Simulation summary

- amorphous Ga-Zn oxide (Ga:Zn = 1:5), Zn atom (bonded to 4 O; 2.52 Å from the defect) at an O vacancy holding two H (charge +2; as one H on metal and a hydroxyl; the missing O was bonded to 1 Ga and 3 Zn; nearest metals Ga at 1.8 Å, Zn at 1.9 Å, Zn at 2.5 Å, Ga at 3.2 Å and Zn at 3.2 Å): r²SCAN (remark: such values missed their lab check; a learned potential made the glass) QCC C_Q for Zn-67 27.9 MHz, quadrupole asymmetry parameter η 0.82
- amorphous In-Ga-Zn oxide (In:Ga:Zn = 2:1:3), Zn atom (bonded to 4 O; 2.33 Å from the defect) at interstitial H (charge -1; as a hydroxyl; nearest metals Zn at 2.1 Å, Zn at 2.3 Å, Zn at 2.4 Å, In at 2.5 Å and In at 2.7 Å): r²SCAN (remark: such values missed their lab check; a learned potential made the glass; the structure isn't a minimum in HSE06; metals trap two of the electrons, and in HSE06 such forms are almost never as stable as charge +1; includes a lasting rearrangement of the glass) QCC C_Q for Zn-67 28.0 MHz, quadrupole asymmetry parameter η 0.42
- a-InZnO (In:Zn = 1:2), Zn atom (bonded to 4 O; 2.38 Å from the defect) at interstitial H (charge +1; as a hydroxyl; nearest metals Zn at 2.3 Å, Zn at 2.4 Å, Zn at 2.6 Å, Zn at 2.6 Å and Zn at 2.6 Å): r²SCAN (remark: such values missed their lab check; a learned potential made the glass; the sign means little, as η is near 1) QCC C_Q for Zn-67 15.2 MHz, quadrupole asymmetry parameter η 0.96
- amorphous In-Zn oxide (In:Zn = 1:5), Zn atom (bonded to 5 O at 2.00 to 2.24 Å), defect-free, quenched sample 4: LAK on r²SCAN geometries (remark: such values missed their lab check; a learned potential made the glass) QCC C_Q for Zn-67 10.1 MHz
- amorphous In-Zn oxide (In:Zn = 2:1), Zn atom (neighbours O at 1.89, 2.00, 2.23 and 2.30 Å; H at 1.74 Å; nearest metal In at 3.11 Å; 1.74 Å from the defect) at an O vacancy holding one H (charge +1; as H on metal; the missing O was bonded to 4 In and 1 Zn; nearest metals Zn at 2.1 Å, In at 2.3 Å, In at 2.3 Å, In at 2.5 Å and In at 2.7 Å): HSE06 on r²SCAN geometries (remark: such values missed their lab check; a learned potential made the glass) QCC C_Q for Zn-67 -28.6 MHz, quadrupole asymmetry parameter η 0.62
- a-GaZnO (Ga:Zn = 1:2), Zn atom (bonded to 4 O; 3.94 Å from the defect) at an O vacancy holding one H (charge -1; as H on metal; the missing O was bonded to 2 Ga and 1 Zn; nearest metals Zn at 1.8 Å, Ga at 1.9 Å, Ga at 2.1 Å, Zn at 2.7 Å and Ga at 3.4 Å): LAK on r²SCAN geometries (remark: such values missed their lab check; a learned potential made the glass; metals trap two of the electrons, and in HSE06 such forms are almost never as stable as charge +1) QCC C_Q for Zn-67 32.0 MHz
- a-InZnO (In:Zn = 1:3), Zn atom (bonded to 4 O; 2.37 Å from the defect) (the higher in coupling of 2 such) at interstitial H (charge -1; as H on metal; nearest metals Zn at 1.6 Å, Zn at 2.4 Å, Zn at 2.4 Å, Zn at 2.7 Å and Zn at 3.2 Å): LAK on r²SCAN geometries (remark: such values missed their lab check; a learned potential made the glass; usually not the lowest form at this charge; includes a lasting rearrangement of the glass; the sign means little, as η is near 1) QCC C_Q for Zn-67 24.1 MHz
- a-GaZnO (Ga:Zn = 1:1), Zn atom (bonded to 4 O; 2.42 Å from the defect) at an O vacancy with one H 2.2 Å away (charge -1; as H on metal; the missing O was bonded to 1 Ga and 3 Zn; the metals nearest to the vacant site are Ga at 1.5 Å, Zn at 1.7 Å, Zn at 1.8 Å, Zn at 2.0 Å and Ga at 3.3 Å): r²SCAN (remark: such values missed their lab check; a learned potential made the glass; metals trap two of the electrons) QCC C_Q for Zn-67 20.2 MHz, quadrupole asymmetry parameter η 0.71
- non-crystalline In–Ga–Zn oxide with [In]:[Ga]:[Zn] = 1:4:1, Zn atom (bonded to 4 O; 2.44 Å from the defect) at interstitial H (charge -1; as a hydroxyl; nearest metals Zn at 2.4 Å, Ga at 2.5 Å, In at 2.6 Å, Zn at 2.7 Å and Zn at 2.7 Å): HSE06 on r²SCAN geometries (remark: such values missed their lab check; a learned potential made the glass; it may ionize in a larger cell; metals trap two of the electrons, and in HSE06 such forms are almost never as stable as charge +1) QCC C_Q for Zn-67 -45.6 MHz
- amorphous In-Ga-Zn oxide (In:Ga:Zn = 2:1:2), Zn atom (bonded to 4 O at 1.91 to 2.06 Å), defect-free, quenched sample 7: r²SCAN with semicore states (remark: such values missed their lab check; a learned potential made the glass) QCC C_Q for Zn-67 16.9 MHz